First-principles data

| formula | space group | method | remark | result |
|---|---|---|---|---|
| Ni$_2$AlSi | No. 194 | DFT-r2SCAN | - | C11 349 GPa; C12 127 GPa; C13 107 GPa; C33 274 GPa; C44 84.1 GPa |
| SrMg$_2$Pd$_3$ | No. 191 | DFT-r2SCAN | - | shortest Mg–Pd bond length 2.64 angstrom; shortest Sr–Mg bond length 3.36 angstrom |
| Sr$_8$MgAu$_2$ | No. 12 | DFT-r2SCAN | - | electric field gradient V$_{zz}$ at Mg -1.00 ×10²¹ V/m²; η$_Q$(Mg) 0.48; Mg quadrupolar coupling constant C$_Q$ (absolute value) 4.80 MHz; highest Mg NQR frequency 1.38 MHz |
| ScMnNi$_4$ | No. 216 | DFT-r2SCAN | - | average volume per atom 13 Å³ per atom |
| (NH$_4$)$_2$OsBr$_6$ | No. 139 | r2SCAN+rVV10 | - | valence-band separation E$_{v1}$ − E$_{v2}$ within the VBM spin channel 0.43 eV |
| C16H6Cu2N16 | P21/c | r2SCAN+rVV10 | - | ratio of bulk to shear moduli (K/G) 3.19; longitudinal sound velocity v$_L$ 3.49 km/s; transverse wave speed c$_T$ 1.64 km/s; average sound velocity 1.85 km/s; θ$_D$ 243 K; κ$_{ph}$,min 0.74 W m-1 K-1 |
| Al5Sb3Te3 | Pmm2 | r2SCAN+rVV10 | - | a-axis hole mass m$_h$,a 0.30 m_0; c-axis hole mass m$_h$,c 1.8 m_0 |
| Mn2Pd6Sb | C2/m | DFT-r2SCAN | metallic, and in good metals electrons carry most of the heat | ratio of bulk to shear moduli (K/G) 3.48; longitudinal sound velocity v$_L$ 4.42 km/s; transverse wave speed c$_T$ 2.02 km/s; average sound velocity 2.27 km/s; θ$_D$ 271 K; κ$_{ph}$,min 0.75 W m-1 K-1 |